wurtzite ZnO (space group P63mc), Ag on Zn's site next to Si on Zn's site, charge +2, spin 1/2, about C1 symmetry by DD-PBE0 on HSE06 geometries → total spin-up minus spin-down population of the Ag atoms 0.41 electrons, total spin-up minus spin-down population of the O atoms 0.56 electrons, total spin-up minus spin-down population of the Si atoms 0.00 electrons, total spin-up minus spin-down population of the Zn atoms 0.03 electrons